{"compound": "RbLaO2(10-14)/ZnO(11-20) heterojunction", "method": "r²SCAN+rVV10 with HSE06 band edges", "valence-band offset (RbLaO2 minus ZnO) [eV]": -0.526, "conduction-band offset (RbLaO2 minus ZnO) [eV]": 1.70}
{"compound": "P63/mmc MoSe2(0001) on Pnma GeS(100)", "method": "r²SCAN+rVV10 with HSE06 band edges", "valence-band offset (MoSe2 minus GeS) [eV]": -0.0636, "conduction-band offset (MoSe2 minus GeS) [eV]": -0.351}
{"compound": "CeO2(110)/GaAs(110) heterojunction", "method": "r²SCAN+rVV10 with HSE06 band edges", "valence-band offset (CeO2 minus GaAs) [eV]": -2.63, "conduction-band offset (CeO2 minus GaAs) [eV]": -0.462}
{"compound": "MgSc2S4(100)/SrTiO3(100) heterojunction", "method": "r²SCAN+rVV10 with HSE06 band edges", "valence-band offset (MgSc2S4 minus SrTiO3) [eV]": 1.36, "conduction-band offset (MgSc2S4 minus SrTiO3) [eV]": 0.633}